Calculated properties

compound; space group; system; functional; remark; result
Zr5Pb3Te; P63/mcm; r2SCAN structure; HSE; -; "G/A (ballistic) across (0001) 0.193 ×10¹⁵ S/m²; G/A (ballistic) across (10-10) 0.139 ×10¹⁵ S/m²; G/A (ballistic) across (11-20) 0.140 ×10¹⁵ S/m²; G/A (ballistic) across (10-11) 0.178 ×10¹⁵ S/m²"
SrPtIn; Pnma; r2SCAN-optimized geometry with lattice parameters b < a < c; LAK; -; G/A (ballistic) across (111) 0.454 ×10¹⁵ S/m²
BaPdAs; P-6m2; r2SCAN structure; r2SCAN + SOC; without dispersion, so weakly bound layers or chains may lie too far apart; "G/A (ballistic) across (0001) 0.118 ×10¹⁵ S/m²; G/A (ballistic) across (10-10) 0.500 ×10¹⁵ S/m²; G/A (ballistic) across (11-20) 0.509 ×10¹⁵ S/m²; G/A (ballistic) across (10-11) 0.407 ×10¹⁵ S/m²"
ZrRhP; Pnma; r2SCAN structure, axes b < a < c; GGA-PBEsol; -; G/A (ballistic) across (111) 0.0573 ×10¹⁵ S/m²
LaAg2; Imma; crystal structure from r²SCAN, cell edges a, b, c in order of increasing length; r2SCAN + SOC; -; G/A (ballistic) across (111) 0.518 ×10¹⁵ S/m²
W2CoB2; Immm; crystal structure from r²SCAN, cell edges a, b, c in order of increasing length; LAK; -; "G/A (ballistic) across (001) 0.552 ×10¹⁵ S/m²; G/A (ballistic) across (100) 0.729 ×10¹⁵ S/m²; G/A (ballistic) across (010) 0.858 ×10¹⁵ S/m²; G/A (ballistic) across (110) 0.760 ×10¹⁵ S/m²; G/A (ballistic) across (101) 0.703 ×10¹⁵ S/m²; G/A (ballistic) across (011) 0.783 ×10¹⁵ S/m²"
LuPb3; Pm-3m; r2SCAN structure; HSE; -; "G/A (ballistic) across (001) 0.772 ×10¹⁵ S/m²; G/A (ballistic) across (110) 0.754 ×10¹⁵ S/m²; G/A (ballistic) across (111) 0.752 ×10¹⁵ S/m²"
Li3Pb; Fm-3m; after r2SCAN structural relaxation; r²SCAN; -; "G/A (ballistic) across (001) 0.578 ×10¹⁵ S/m²; G/A (ballistic) across (110) 0.586 ×10¹⁵ S/m²; G/A (ballistic) across (111) 0.592 ×10¹⁵ S/m²"